Simulation summary

Calculations on NaScSe2 (Cmmm) with r2SCAN meta-GGA yield a net moment of 0.00 μB per atom.
Calculations on BaCuAs (P-6m2) with r2SCAN meta-GGA yield a net moment of 0.00 μB per atom.
Calculations on the Li-Sc-Pb compound LiScPb (P63/mmc) with r2SCAN meta-GGA yield a net moment of 0.00 μB per atom.
Calculations on AcAg3P3O12 (Fm-3c) with r2SCAN meta-GGA yield a net moment of 0.00 μB per atom.
With r2SCAN meta-GGA, we obtain for Ac2MgS4 (actinium magnesium sulfide) (Fddd) a net moment of 0.00 μB per atom.
With r2SCAN meta-GGA, we obtain for CsMgTaO4 (cesium magnesium tantalum oxide) (P-1) a net moment of 0.00 μB per atom.
Calculations on Eu2OCl2 (P-3m1) with DFT (PBE) yield a net moment of 2.80 μB per atom.
Calculations on NaLa2CuTe6 (sodium lanthanum copper telluride) (P4/nmm) with r2SCAN meta-GGA yield a net moment of 0.00 μB per atom.
With r2SCAN meta-GGA, we obtain for NaMgAlI6 (sodium magnesium aluminum iodide) (P-1) a net moment of 0.00 μB per atom.
With r2SCAN meta-GGA, we obtain for KCu2Te2 (potassium copper telluride) (I4/mmm) a net moment of 0.00 μB per atom.
Calculations on SrAgAs (strontium silver arsenide) (P63/mmc) with HSE06 hybrid DFT yield a net moment of 0.00 μB per atom.
Calculations on Pb2FeTaO6 (lead iron tantalate) (C2/m) with r2SCAN+U yield a net moment of 0.00 μB per atom.
With DFT (PBE), we obtain for Hf3ZnN (Pm-3m) a net moment of 0.00 μB per atom.
With r2SCAN meta-GGA, we obtain for KAgCuO4 (potassium silver copper oxide) (C2/m) a net moment of 0.14 μB per atom.
With DFT (PBE), we obtain for TlPrTe2 (thallium praseodymium telluride) (R-3m) (remark: 4f moments left out) a net moment of 0.00 μB per atom.
With r2SCAN+rVV10, we obtain for GeAsH (P3m1) a net moment of 0.00 μB per atom.
With PBE+U, we obtain for Ca2Ni3F12 (calcium nickel fluoride) (R-3) (remark: the magnetic order is undecided) a net moment of 0.24 μB per atom.
With r2SCAN meta-GGA, we obtain for CePt2B2 (cerium platinum boride) (Fddd) (remark: the magnetic order is undecided) a net moment of 0.00 μB per atom.
With r2SCAN meta-GGA, we obtain for the Ca-Gd-Mg-Au compound CaGdMg2Au4 (P4/mmm) a net moment of 0.94 μB per atom.
Calculations on CaLaFeO4 (calcium lanthanum iron oxide) (P4/nmm) with r2SCAN+U+rVV10 yield a net moment of 0.00 μB per atom.
Calculations on BiSrO2Cl (I41/amd) with r2SCAN meta-GGA yield a net moment of 0.00 μB per atom.
With r2SCAN meta-GGA, we obtain for CsSrRh4As4 (cesium strontium rhodium arsenide) (P4/mmm) a net moment of 0.00 μB per atom.
Calculations on Li4Au2BiSb (lithium gold bismuth antimonide) (Amm2) with r2SCAN meta-GGA yield a net moment of 0.00 μB per atom.
Calculations on TiFeP (titanium iron phosphide) (P-62m) with r2SCAN meta-GGA yield a net moment of 0.00 μB per atom.
Calculations on PrFe2P2 (I4/mmm) with r2SCAN meta-GGA (remark: 4f moments left out) yield a net moment of 0.00 μB per atom.
Calculations on CsCl-type TlLa (Pm-3m) with DFT (PBE) yield a net moment of 0.00 μB per atom.
With r2SCAN meta-GGA, we obtain for RbCu2F5 (rubidium copper fluoride) (C2/c) a net moment of 0.00 μB per atom.
Calculations on KAlSi3O8 (Cm) with r2SCAN0 yield a net moment of 0.00 μB per atom.
With HSE06+D3, we obtain for Sn2OF2 (Amm2) a net moment of 0.00 μB per atom.
Calculations on Na2SrAs2 (sodium strontium arsenide) (I4/mmm) with HSEsol yield a net moment of 0.00 μB per atom.
Calculations on NaCl-type manganese telluride with r2SCAN+rVV10 yield a net moment of 0.00 μB per atom.
Calculations on K2MoF6 (potassium molybdenum fluoride) (I4/mmm) with r2SCAN meta-GGA yield a net moment of 0.00 μB per atom.